Simulation summary

Within RPBE//rev-vdW-DF2, the reaction SiH3Cl* → SiH3* + Cl* on Si-terminated IrSi(011) (axes b < a < c) precovered with 4.4 PF3 per nm² (slab cell with a surface area of 1.57 nm²) (remark: only an estimate, as no saddle converged) is found to have an energy of the transition state relative to the gas-phase reactant of 1.71 eV.
Within DFT-LDA, a bilayer of GaSe-type GaInSe2 (Se-Ga-In-Se from the bottom) in AbbA AbbA stacking (stacking listed bottom to top, anions in uppercase) (remark: not checked against measurements) is found to have an energy relative to AbbA BccB stacking of 70.96 meV per unit cell, an interlayer spacing between the facing atomic planes of 3.742 Å and an electrostatic potential step (vacuum above minus below) of -406.7 mV.
Within LAK on r2SCAN geometries, a Ga atom (bonded to 4 O at 1.83 to 1.87 Å) in non-crystalline In–Ga–Zn oxide with [In]:[Ga]:[Zn] = 1:4:1 (defect-free, melt-quenched sample 4) (remark: such values missed their lab check; a learned potential made the glass) is found to have a quadrupole coupling C_Q of ⁷¹Ga of -10.4 MHz.
Within PBEsol ΔSCF on r2SCAN+rVV10 geometries, a C atom (in C4H10AlO; bonded to H, O and 2 C) of the adsorbed product of the step O-H* + AlMe2(OiPr) → O-AlMe(OiPr)* + CH4 on (0001) face of wurtzite-structure ZnO after hydroxylation, carrying 5.6 OH bridges per nm² (θ = 0.92 nm⁻²) (remark: not checked against measurements; the slab has an unscreened polarization field; the product may have lower forms) is found to have a core-level C 1s binding-energy shift (relative to C bonded to H, O and 2 C in gaseous AlMe2(OiPr)) of -2.11 eV.
Within r²SCAN, BAs (F-43m) at a substitutional O doping level of 5.7×10²⁰ cm⁻³ (As-site dopant fraction x = 1.56%) (periodic neutral dopants on C$_{2v}$ sites, pristine r2SCAN cell, no SOC) (remark: not checked against measurements; another form is close in energy, and other methods may prefer it) is found to have a computed mean energy of the lowest majority-spin impurity band in the gap (above the valence band edge) of 0.13 eV, a computed bottom of the lowest majority-spin impurity band in the gap (above the valence band edge) of 0.04 eV, a computed top of the lowest majority-spin impurity band in the gap (above the valence band edge) of 0.22 eV, a filling of the lowest majority-spin impurity band in the gap of 100 %, a share on O of the lowest majority-spin impurity band in the gap of 5 % and a share on O's neighbors of the lowest majority-spin impurity band in the gap of 42 %.
Within HSE06 (partly with r2SCAN force constants) + T-matrix, a substitutional Cu impurity at the Si site in 4H-SiC (P6$_{3}$mc) (4H, Si(h) site, neutral charge state, 3 unpaired electrons) (remark: not checked against measurements; leaves out scattering by the defect's spin or reorientation; from a small supercell, whose images affect the defect strongly) is found to have a lowest resonant phonon-scattering frequency (sharp or broad, from the scattering phase shifts) of 5.2 THz.
Within HSE06 ΔSCF on r2SCAN+rVV10 geometries, a Cl atom (bonded to Si of the surface; one of 2 alike) of reacted Cl2 (split into 2 × Cl (on Si)) on hydrogen-passivated Si(110) surface with one H per outermost Si atom (θ = 0.80 nm⁻²) (remark: other products may be lower) is found to have a core-level Cl 2p3/2 binding energy (from the vacuum level of the adsorbate-free surface, calibrated to one measured line) of 203.90 eV.
Within DD-r2SCAN, a substitutional N impurity at the O site in ferroelectric orthorhombic HfO$_{2}$ (at the O site with 4 Hf neighbors (average distance 2.18 Å), spin moment 1 μB in the 0 charge state and 0 μB in the -1 charge state, with the 0 charge state in a metastable structure) is found to have a mass-weighted displacement ΔQ between the charge states (0/-1) of 3.33 amu^½ Å and a largest displacement of an atom between the charge states (0/-1) of 0.13 Å.
Within r²SCAN, an O atom (bonded to 4 In; to 3 In without the defect; 3.93 Å from the defect) at an O vacancy (charge +2; the missing O was bonded to 2 In and 2 Zn; nearest metals Zn at 2.1 Å, In at 2.2 Å, In at 2.3 Å, Zn at 2.5 Å and Ga at 2.7 Å) in a-InGaZnO$_{4}$ model prepared by cooling at 3 K/ps (remark: not checked against measurements; a learned potential made the glass; includes a lasting rearrangement of the glass; without the cell's charged background, about 0.2 eV higher per unit of positive charge; with the core hole its sign may differ) is found to have an initial-state O 1s binding-energy shift (relative to its element's mean in the defect-free film) of -0.08 eV and an initial-state O 1s binding-energy shift (relative to the same atom without the defect) of 0.29 eV.
The reaction Al-O + HF → Al-F + H-O of one molecule with one Al-O bond in LaAlO$_{3}$ in the amorphous state (single typical site, bond length 1.79 Å, target Al coordination: 4 O, leaving O coordination: 2 Al and 1 La, angles to the bond at O: 93°, 126°) was studied in PBE0-D3(BJ) on r2SCAN+rVV10 geometries (remark: a learned potential made the glass; the molecule falls apart with no barrier; the attacked bond doesn't fully break), where its computed gap of the cell at Γ (in the product) equals 5.99 eV.
Within r2SCAN-D4//ωB97X-D3(BJ), the gas-phase ligand exchange Ir(Me-amd)(CO)2 + SiH2Cl2 → IrCl(CO)2 + SiH2ClN(C(CH3)(NCH3))(CH3) (Me-amd: N,N'-dimethylacetamidinate) (remark: not checked against measurements; the saddle lies below the separated products) is found to have an activation enthalpy at 298 K (from separated reactants, singlet path) of 46.8 kJ/mol.
Within r2SCAN molecular dynamics, one impact of a neutral 5 eV O atom on reconstructed amorphous SiO$_{2}$ with F (perpendicular impact on a slab at 0 K, lateral offsets of 0.56 Å from F lying 1.4 Å below the uppermost host atom and 0.92 Å from Si lying 2.3 Å below it, depth negative above that atom) (remark: one trajectory, not a mean; a learned potential made the glass) is found to have a distance from the projectile to its nearest atom (at 72.8 fs) of 1.24 Å, a distance from the projectile to its nearest atom (at 88.6 fs) of 1.76 Å, a distance from the projectile to its nearest atom (at 114.9 fs) of 1.56 Å, a distance from the projectile to its nearest atom (at 139.1 fs) of 1.57 Å, a distance from the projectile to its nearest atom (at 220.1 fs) of 1.33 Å and a distance from the projectile to its nearest atom (at 261.8 fs) of 1.30 Å.
Within r²SCAN, an O atom (bonded to 2 In and 2 Zn; 2.97 Å from the defect) at interstitial H (charge +1; as a hydroxyl; nearest metals Zn at 2.4 Å, Zn at 2.5 Å, Zn at 2.5 Å, In at 2.6 Å and Zn at 2.6 Å) in amorphous ternary oxide containing indium and zinc in a mole ratio of 1 to 2 (remark: not checked against measurements; a learned potential made the glass; without the cell's charged background, about 0.2 eV higher per unit of positive charge; with the core hole its sign may differ) is found to have an initial-state O 1s binding-energy shift (relative to its element's mean in the defect-free film) of 0.08 eV and an initial-state O 1s binding-energy shift (relative to the same atom without the defect) of 0.09 eV.
Within r²SCAN, H trapped at a vacancy in Ta (P42/mnm) (the lowest of the inequivalent Ta sites, H next to 4 Ta) is found to have a shortest H-Ta distance of 2.00 Å and a distance of H from the nearest ideal Ta site (a vacated one) of 1.56 Å.
A Ga atom (bonded to 5 O; 3.96 Å from the defect) at an O vacancy (charge 0; the missing O was bonded to 3 Ga; nearest metals Ga at 1.7 Å, Ga at 1.7 Å, Ga at 2.1 Å, Ga at 3.1 Å and Ga at 3.2 Å) in amorphous Ga2O3 was studied in r²SCAN (remark: such values missed their lab check; a learned potential made the glass), where its quadrupole coupling C_Q of ⁷¹Ga equals 23.5 MHz and its field-gradient asymmetry η equals 0.79.
Within ωB97X-D3(BJ), the protonolysis reaction NbCl$_{5}$(g) + CH$_{3}$SH(g) → Nb(CH$_{3}$S)Cl$_{4}$(g) + HCl(g) is found to have a reaction entropy at 298 K and 1 bar of -14.5 J/(mol K) and a zero-point contribution to the reaction enthalpy of -2.8 kJ/mol.
An O atom (bonded to 1 Si at 1.67 Å and 1 Al at 1.85 Å with an angle of 134°; 3.7 Å from the defect's centre; 0.2 Å into the amorphous Al2O3 from the interface) at interstitial H (charge -1; 0.9 Å into the Si from the interface) in a stack of Al2O3 on Si(001) was studied in HSE (remark: one small model of the interface), where its intrinsic-atomic-orbital (IAO) charge of O (ground state) equals -0.89 e.
Within DD-PBE0 on HSE06 geometries, a pair made of a substitutional Si impurity at the As site and an As vacancy in GaAs (charge +1, spin 1/2, about Cs symmetry, nucleus: As with 4 Ga at 2.45 to 2.48 Å, 2.46 Å from the atom with the most spin, mean of 2 alike) (remark: this charge is never the stable one) is found to have a quadrupole coupling eQVzz/h of ⁷⁵As of 28.6 MHz and a net spin on the atom (in its Voronoi cell) of 0.039 electrons.
Within LAK on r2SCAN geometries, an O atom (bonded to 2 Ga and 1 Zn; 2.38 Å from the defect) at interstitial H (charge -1; as H on metal; nearest metals Ga at 1.6 Å, Ga at 1.6 Å, Ga at 2.9 Å, Ga at 3.0 Å and Ga at 3.3 Å) in amorphous Ga-Zn oxide (Ga:Zn = 5:1) (remark: such values missed their lab check; a learned potential made the glass; usually not the lowest form at this charge) is found to have a quadrupole coupling C_Q of ¹⁷O of 6.10 MHz.
Within HSE06 on r2SCAN geometries, an O atom (bonded to 3 In; 3.95 Å from the defect) at an O vacancy holding one H (charge -1; as H on metal; the missing O was bonded to 4 In; nearest metals In at 2.0 Å, In at 2.2 Å, In at 2.3 Å, In at 2.6 Å and Zn at 3.5 Å) in amorphous ternary oxide containing indium and zinc in a mole ratio of 2 to 1 (remark: such values missed their lab check; a learned potential made the glass; it may ionize in a larger cell; metals trap two of the electrons, and in HSE06 such forms are almost never as stable as charge +1) is found to have a quadrupole coupling C_Q of ¹⁷O of 4.36 MHz.
Within HSE, a substitutional Pt impurity at the In site in InAl$_{3}$As$_{4}$ (P-43m) (alloy with ordered site occupancies) is found to have a highest stable charge of 1 e.
Within r²SCAN, InAlP$_{2}$ (P-4m2) with 6.25% of the P sites occupied by Te (1.4×10²¹ cm⁻³) (ordered alloy phase, periodic dopants in the neutral charge state, undoped r2SCAN lattice vectors, spin-orbit effects omitted) (remark: the same calculation in HSE06 missed its lab check; the sampled k-points may miss some valleys) is found to have an optical effective mass (undoped host with as many electrons in jellium) of 0.445 m_e and a unscreened plasma energy (undoped host with as many electrons in jellium) of 2.05 eV.
The recoil ejection of GeF from the surface of pristine Ge(100) in the p(2×2) buckled-dimer reconstruction after an uptake of 9.4 F atoms nm⁻² (outward-normal kick to the whole GeF group, 2 Ge-Ge and 2 Ge-F bonds to the surface, Ge 1.73 Å below the highest atom, 1.28 nm² cell, 0 K, one trajectory, 5.927 eV recoil) was studied in r2SCAN molecular dynamics, where its kinetic energy of the GeF along the normal (at 15.57 fs) equals 4.95 eV, its kinetic energy of the GeF along the normal (at 32.73 fs) equals 3.39 eV, its kinetic energy of the GeF along the normal (at 52.3 fs) equals 2.70 eV, its kinetic energy of the GeF along the normal (at 75.19 fs) equals 2.42 eV, its kinetic energy of the GeF along the normal (at 98.07 fs) equals 2.02 eV and its kinetic energy of the GeF along the normal (at 120.95 fs) equals 1.69 eV.
AlSb (F-43m) with C on 1.56% of the Sb sites (2.7×10²⁰ cm⁻³) (periodic array of neutral dopants, at the undoped r2SCAN+rVV10 lattice, no spin-orbit coupling) was studied in r²SCAN (remark: not checked against measurements), where its band velocity relative to the undoped band's (corrected for the array's band folding, at the Fermi surface) equals 0.98, its spectral weight kept by the unfolded band (at the Fermi surface) equals 95 %, its share of the band on C (at the Fermi surface) equals 0.4 % and its share of the band on the replaced atom before doping (at the Fermi surface) equals 1.4 %.